Computed values

r2SCAN+rVV10 gives the reaction HfCp(NMe2)3 → C11H22HfN3* + H* (by C-H scission; HfCp(NMe2)3 = (cyclopentadienyl)tris(dimethylamido)hafnium) at a full inhibitor layer of pyridine (bound by pyridine → C5H4N* + ½ H2; 4.7 per nm²) on clean Cu(111) (surface cell area 1.48 nm²) (remark: not checked against measurements; a product has no bond to the surface, and might desorb; the inhibitors move aside, over an unknown barrier) a ΔE, separated reactants → adsorbed products of 0.71 eV. HISS predicts that a Pt_Si-Ga_Si pair in diamond cubic silicon (spin magnetic moments of 1 and 0 μB in charge states 0 and -1, respectively) (remark: the spin is unsure; such barriers missed their lab check, and real ones can be far lower) has a Marcus electron-capture barrier, q = 0 of 0.12 eV and a ΔE_b for h⁺ capture (Marcus), initial charge state -1 of 0.62 eV. scalar-relativistic Hartree-Fock gives an isolated system of one neutral silicon atom and one neutral sulfur atom (lowest electronic state found, classical scattering, repulsive part of the potential, vs. center-of-mass energy) (remark: not checked against measurements) a cross section for momentum transfer at an energy of 100 eV of 3.05 Å², a cross section for momentum transfer at an energy of 300 eV of 1.61 Å², a cross section for momentum transfer at an energy of 1000 eV of 0.728 Å² and a cross section for momentum transfer at an energy of 3000 eV of 0.298 Å². rev-vdW-DF2 gives SiI2OC(CH3)(CHC(CH3)(O)) adsorbed on Si-terminated CoSi2(111) a net charge of the adsorbed species by Bader analysis of -1.35 e, a ΔWF on adsorption, 1.49 nm² per adsorbate of -0.42 eV and a highest harmonic wavenumber of the adsorbate of 3034 cm⁻¹. HSE06 hybrid DFT gives the Vac_In defect in zinc-blende indium phosphide [#216] (charge 0, spin 1/2, about Cs symmetry, nucleus: P with 4 In at 2.54 to 2.60 Å, 2.6 Å from the atom with the most spin, mean of 2 alike) (remark: a lower, rearranged state exists; the state is in doubt; the isotropic part lacks core polarization) a ³¹P Fermi contact hyperfine constant of 172 MHz and a ³¹P anisotropic hyperfine coupling constant b (A∥ = a + 2b) of 16.5 MHz. HSE06-D3(BJ)//r2SCAN+rVV10 predicts that the reaction GeH3* + H* → GeH2* + H2(g) (elimination from an adsorbed fragment; the group's H leaves with the other site's H) at two bonded surface atoms (Ge-GeH3 and Ge-H) on otherwise H-covered Si(110) (1.25 nm² cell) (remark: not checked against measurements) has a ΔE_rxn (separated products, best site found) of 1.54 eV. r2SCAN meta-GGA gives oxygen vacancy with 2 incorporated hydrogen atoms near the interface of amorphous SiO2 on amorphous InGaZnO4 (2.2 angstroms inside the InGaZnO4 (amorphous) from interface 1) (remark: one site in one model; one charge is only metastable; the glass itself may hold the carrier; the passivant doesn't stay bonded at the defect; includes a wider rearrangement of the stack; an unsure charge correction; the same calculation in HSE06 missed its lab check) a thermodynamic charge-state transition energy (+4/+2) measured from the valence band top of amorphous InGaZnO4 of 1.97 eV. ωB97M-V//ωB97X-D3(BJ) predicts that gaseous WH2Cl (name: chlorodihydridotungsten) has a W 5d character of the added electron's orbital in the geometry-optimised anion of 82 %, a H 1s character of the added electron's orbital in the geometry-optimised anion of 6 %, a Cl 3p character of the added electron's orbital in the geometry-optimised anion of 5 % and a root-mean-square radius of the excess electron's orbital at the optimized anion geometry of 1.5 Å.